First-principles data

monoclinic ZrO<sub>2</sub> (P2<sub>1</sub>/c), Hf<sub>Zr</sub>–N<sub>O</sub>, charge 0, spin 1/2, on the O site with 3 Zr at a mean 2.09 Å, about C1 symmetry, nucleus: N with 1 Hf at 2.11 Å and 2 Zr at 2.12 to 2.20 Å, part of the defect and with the most spin / PBEsol on HSE06 geometries (remark: this charge is never the stable one) / a<sub>iso</sub>(¹⁴N) 12.6 MHz / axial part b of the ¹⁴N hyperfine interaction (A∥ = a<sub>iso</sub> + 2b) 32.0 MHz / ¹⁴N nuclear quadrupole coupling constant 6.15 MHz / N↑ − N↓ in the atom's Voronoi cell 0.758 electrons
monoclinic HfO2 (P21/c), Lu on Hf's site next to a vacancy of O, charge 0, spin 1/2, on the O site with 3 Hf at a mean 2.08 Å, about C1 symmetry, nucleus: O with 3 Hf at 2.05 to 2.11 Å, 2.11 Å from the atom with the most spin / PBEsol on HSE06 geometries / Fermi contact hyperfine coupling a<sub>iso</sub> of ¹⁷O -4.33 MHz / anisotropic ¹⁷O hyperfine coupling constant b (A∥ = a + 2b) -2.82 MHz / N↑ − N↓ in the atom's Voronoi cell 0.048 electrons
TaN (P-62m), S trapped at a vacancy of Ta, lowest-energy Ta site, S coordinated by 1 Ta and 3 N, vacancy formation energy included, S from H<sub>2</sub>S with H<sub>2</sub> released, Ta referenced to the pure element / r²SCAN (remark: not checked against measurements) / solution energy E<sub>sol</sub> excluding zero-point energy 5.72 eV / dissolution energy including zero-point vibrational energy 5.62 eV
gaseous Ir(Me-amd)(cod), name: (1,5-cyclooctadiene)(N,N'-dimethylacetamidinato)iridium / G0W0@ωB97X-D3(BJ)//ωB97X-D3(BJ) (remark: not checked against measurements) / binding energy of the occupied level numbered 7 from the HOMO, degenerate sets counted once 10.9 eV / binding energy of the occupied level numbered 8 from the HOMO, degenerate sets counted once 11.0 eV / binding energy of the occupied level numbered 9 from the HOMO, degenerate sets counted once 11.9 eV / binding energy of the occupied level numbered 10 from the HOMO, degenerate sets counted once 12.4 eV / binding energy of the occupied level numbered 11 from the HOMO, degenerate sets counted once 13.5 eV / binding energy of the occupied level numbered 12 from the HOMO, degenerate sets counted once 13.7 eV
one adsorbed Au atom on an Mg(0001) substrate / r2SCAN+rVV10 / nearest-neighbour distance to Mg at the saddle point for the most facile hop 2.53 Å / perpendicular height at the transition state for the most favourable hop, referenced to the clean surface's highest atom 1.55 Å / adatom local spin magnetic moment, magnitude, by Hirshfeld analysis at the saddle of the minimum-barrier hop 0.00 μ_B
Sn-doped antipolar orthorhombic Pbca ZrO<sub>2</sub> with 6.25% of the cation sites occupied by Sn, in-plane cell vectors of the polar phase's (001) plane scaled by -2% biaxial strain, own orientation of lowest energy, one special quasi-random Zr<sub>30</sub>Sn<sub>2</sub>O<sub>64</sub> cell / r2SCAN+rVV10 (remark: not checked against measurements) / ΔE vs. polar Pca21 film -38.6 meV per formula unit
a-Ga-Zn-O (cation ratio Ga:Zn = 1:1), O atom (bonded to 3 Ga; 3.59 Å from the defect) at interstitial H (charge -1; as H on metal; nearest metals Zn at 1.6 Å, Zn at 1.8 Å, Ga at 3.1 Å, Ga at 3.1 Å and Zn at 3.3 Å) / r²SCAN (remark: such values missed their lab check; a learned potential made the glass; usually not the lowest form at this charge) / oxygen-17 quadrupolar coupling C_Q 5.17 MHz / quadrupolar asymmetry 0.09
a-Ga-Zn-O (cation ratio Ga:Zn = 5:1), Ga atom (bonded to 4 O; 3.43 Å from the defect) at an O vacancy holding two H (charge +2; as one H on metal and a hydroxyl; the missing O was bonded to 3 Ga; nearest metals Ga at 1.8 Å, Ga at 1.8 Å, Ga at 2.5 Å, Ga at 3.3 Å and Ga at 3.4 Å) / LAK on r2SCAN geometries (remark: such values missed their lab check; a learned potential made the glass; the sign means little, as η is near 1) / quadrupole interaction constant C_Q of the ⁷¹Ga nucleus 16.7 MHz
one Si atom on a suspended h-BN monolayer with a B-centred tetravacancy (the B and its three nearest neighbours removed) / transition-state theory on r2SCAN+rVV10 (remark: not checked against measurements; bonds of the sheet break open; only between two bound sites, not for getting free; leaving the opening costs more; rough, by a factor of ten or more; no tunnelling) / decimal logarithm of the 25 °C crossing rate in s⁻¹ over the through-sheet barrier from the as-landed state -13.0 / log10 of the pre-exponential factor in s⁻¹ for permeation through the sheet starting where the guest lands, 25 °C 12.7 / decimal logarithm of the 400 °C crossing rate in s⁻¹ over the through-sheet barrier from the as-landed state 1.3 / log10 of the pre-exponential factor in s⁻¹ for permeation through the sheet starting where the guest lands, 400 °C 12.7
interstitial W impurity in hydrogenated silicon carbonitride dielectric (amorphous SiCN:H, [H] = 21 at.%), 0 charge state, average over supercells / HSE06 on r2SCAN geometries (remark: not checked against measurements; the glass is a bond-switching model; the guest binds to a flaw of the glass in some cells; a lower path may be missing; the glass settles at the lowest site, which raises the barrier) / migration energy barrier to a distance of 10 Å, referenced to the lowest site 5.43 eV
Ti-doped Σ17(530)[001] symmetric tilt grain boundary in bcc Mo, sitting substitutionally on Mo positions, solute excess counted as 3.46 solute atoms per nm² / r2SCAN + Landauer transport (remark: this method missed its lab check on pure metals' clean boundaries; the solute hardly binds there; the solute's site lies off the boundary plane; may not be converged) / segregation-induced change in GB specific resistance 0.177 fΩ m² / areal resistance 1.04 fΩ m² / average electron reflection coefficient 55.4 % / Landauer–Büttiker conductance per unit area 0.5344 ×10¹⁵ S/m²
B4 ZnO, Os<sub>Zn</sub>, charge +1, spin 3/2, about Cs symmetry, nucleus: Zn with 4 O at 1.92 to 2.07 Å, 2.96 Å from the atom with the most spin, mean of 2 alike / DD-PBE0 on HSE06 geometries (remark: the ground state is unsure; the isotropic part lacks core polarization) / isotropic hyperfine coupling constant of ⁶⁷Zn 4.46 MHz / ⁶⁷Zn anisotropic hyperfine constant b (A∥ = a + 2b) 0.17 MHz